Calculated properties

LuHSe (P-6m2), carriers: holes / a model fitted to full electron-phonon transport (PBEsol, on bands fitted to HSE06's) / maximum p-type power factor (direction-averaged, from a model fitted to full matrix elements) 8.5 μW/(cm K²)
KAgO (I4/mmm), carriers: holes / a model fitted to full electron-phonon transport (PBEsol, on bands fitted to HSE06's) / maximum p-type power factor (direction-averaged, from a model fitted to full matrix elements) 4.0 μW/(cm K²)
AuCl (P4₂/ncm), carriers: holes / a model fitted to full electron-phonon transport (PBEsol, on bands fitted to HSE06's, with spin-orbit coupling) / maximum p-type power factor (direction-averaged, from a model fitted to full matrix elements) 30 μW/(cm K²)
sphalerite ZnSe / a model fitted to full electron-phonon transport (PBEsol, on bands fitted to HSE06's, with spin-orbit coupling) / maximum p-type power factor (direction-averaged, from a model fitted to full matrix elements) 9.8 μW/(cm K²)
YHSe (P-6m2), carriers: holes / a model fitted to full electron-phonon transport (PBEsol, on bands fitted to HSE06's) / maximum p-type power factor (direction-averaged, from a model fitted to full matrix elements) 8.8 μW/(cm K²)
BeICl (P4₂/nmc), carriers: holes / a model fitted to full electron-phonon transport (PBEsol, on bands fitted to HSE06's, with spin-orbit coupling) / maximum p-type power factor (direction-averaged, from a model fitted to full matrix elements) 6.9 μW/(cm K²)
WB₂Se₃S (P3m1), carriers: holes / a model fitted to full electron-phonon transport (PBEsol, on bands fitted to HSE06's, with spin-orbit coupling) / maximum p-type power factor (direction-averaged, from a model fitted to full matrix elements) 67 μW/(cm K²)
Li₂Ga₂TeSe₃ (C2) / a model fitted to full electron-phonon transport (PBEsol, on bands fitted to HSE06's, with spin-orbit coupling) / maximum p-type power factor (direction-averaged, from a model fitted to full matrix elements) 4.6 μW/(cm K²)
antifluorite Na₂Te / a model fitted to full electron-phonon transport (PBEsol, on bands fitted to HSE06's, with spin-orbit coupling) / maximum p-type power factor (direction-averaged, from a model fitted to full matrix elements) 4.3 μW/(cm K²)